First-principles data

KTa4O9F3 (P213, no. 198)
functional: GGA-PBEsol
volumetric mass density: 5.46 g/cm^3

Lu2ZrSb2 (P4/nmm)
functional: r2SCAN+rVV10
volumetric mass density: 8.88 g/cm^3
signed distance to the hull of all other phases (positive above): 5 meV per atom
atomisation energy per atom: 5.16 eV/atom
density of states at the Fermi level: 0.50 per eV per atom

LiBiTe2 (Fdd2, no. 43)
functional: r2SCAN+D4
volumetric mass density: 6.48 g/cm^3
signed distance to the hull of all other phases (positive above): 46 meV per atom

LiBaBS3 (P21/c, no. 14)
functional: r2SCAN+rVV10
volumetric mass density: 3.28 g/cm^3
signed distance to the hull of all other phases (positive above): -18 meV per atom
atomisation energy per atom: 4.74 eV/atom

Ti2WAl (Fm-3m, no. 225)
functional: r²SCAN
volumetric mass density: 8.00 g/cm^3
signed distance to the hull of all other phases (positive above): 21 meV per atom
atomisation energy per atom: 5.50 eV/atom
density of states at the Fermi level: 0.73 per eV per atom

LiSi6S (R-3m, no. 166)
functional: r²SCAN
volumetric mass density: 2.21 g/cm^3
signed distance to the hull of all other phases (positive above): 39 meV per atom
atomisation energy per atom: 4.41 eV/atom

1T-platinum disulfide
functional: r2SCAN+D4
volumetric mass density: 7.58 g/cm^3
signed distance to the hull of all other phases (positive above): -87 meV per atom
experiment: density 7.66 g/cm³ (298 K)

CsAg2HS2 (P3m1, no. 156)
functional: r²SCAN
volumetric mass density: 4.85 g/cm^3
signed distance to the hull of all other phases (positive above): 116 meV per atom

Sr5Ga5Si3H2 (R3m, no. 160)
functional: GGA-PBEsol
volumetric mass density: 4.34 g/cm^3
density of states at the Fermi level: 0.32 per eV per atom

SrGeSeS (Cmc21, no. 36)
functional: r2SCAN+rVV10
volumetric mass density: 4.57 g/cm^3
signed distance to the hull of all other phases (positive above): 20 meV per atom
atomisation energy per atom: 4.32 eV/atom

NbTeSe (C2/m)
functional: vdW-DF3-opt2
volumetric mass density: 6.97 g/cm^3
density of states at the Fermi level: 0.678 per eV per atom

YPTe (Pnma, no. 62)
functional: r²SCAN
volumetric mass density: 5.50 g/cm^3
signed distance to the hull of all other phases (positive above): 67 meV per atom
atomisation energy per atom: 4.56 eV/atom

Mg3ZnO4 (Pmn21)
functional: r²SCAN
volumetric mass density: 3.56 g/cm^3
signed distance to the hull of all other phases (positive above): 82 meV per atom
atomisation energy per atom: 4.80 eV/atom

BaLaGaO4 (I4mm, no. 107)
functional: r²SCAN
volumetric mass density: 6.87 g/cm^3
signed distance to the hull of all other phases (positive above): 77 meV per atom
atomisation energy per atom: 5.80 eV/atom

Hf2Cl7 (C2, no. 5)
functional: r2SCAN+rVV10
volumetric mass density: 4.09 g/cm^3
signed distance to the hull of all other phases (positive above): 24 meV per atom
atomisation energy per atom: 4.60 eV/atom

LiMnSb (F-43m)
functional: r2SCAN+rVV10
volumetric mass density: 4.60 g/cm^3
signed distance to the hull of all other phases (positive above): 67 meV per atom
atomisation energy per atom: 3.06 eV/atom